Calculated properties

Ca2Ir3O8 [No. 166], neutral Ca interstitial, 26-atom supercell, elemental reference states
functional: optB88-vdW
remark: doubtful: it includes the strain energy of another functional's geometry
formation energy: -2.8 eV